Simulation summary

ordered PbSe0.5Te0.5 (001) surface [No. 2], 14.5 Å thick film
functional: r2SCAN meta-GGA
E_vac − E_VBM: 4.2 eV

silicon (Si), (111) surface, slab thickness 18.8 Å, H-passivated
functional: DFT (PBE)
E_vac − E_VBM: 4.7 eV

Bi2ScSbSe2Te4 [No. 6], atomically thin sheet, 1-layer-thick film
functional: DFT-LDA
remark: doubtful
E_vac − E_VBM: 5.4 eV

beta-cristobalite silicon dioxide (110) surface [No. 122], 5.3 Å thick film
functional: DFT (PBEsol)
E_vac − E_VBM: 7.5 eV
measured: SiO2 (amorphous): ionisation energy 9.4 eV

gallium(II) sulfide (GaS) [No. 166], atomically thin sheet, 2 ML
functional: r2SCAN+D3(BJ)
E_vac − E_VBM: 6.2 eV
measured: GaS (P63/mmc): ionisation energy 6.5 eV

WMoSSe3 [Pmn21], sheet, 3 layers
functional: r2SCAN+D3(BJ)
remark: doubtful
E_vac − E_VBM: 4.7 eV

ordered Ge0.5Si0.5O2 (010) surface [No. 14], 4.3 Å thick film
functional: DFT (PBEsol)
E_vac − E_VBM: 8.7 eV

aluminum antimonide (AlSb), (110) surface, 13.2 Å thick film
functional: RPBE
E_vac − E_VBM: 4.8 eV
measured: ionisation energy 5.15 eV (single crystal, (110) face, photoelectric threshold)

Ga2AlP3 [P3m1], (11-20) surface, 5.8 Å film
functional: DFT-LDA
E_vac − E_VBM: 5.7 eV

cotunnite-type calcium hydride (100) surface, 11.8 Å thick film
functional: DFT (PBE)
E_vac − E_VBM: 5.4 eV

I-copper tungsten sulfide, atomically thin sheet, 4 ML
functional: rev-vdW-DF2
E_vac − E_VBM: 5.9 eV

BeZnO2 (11-20) surface [No. 156], 4.5 Å thick film
functional: HSE06@PBE
E_vac − E_VBM: 7.6 eV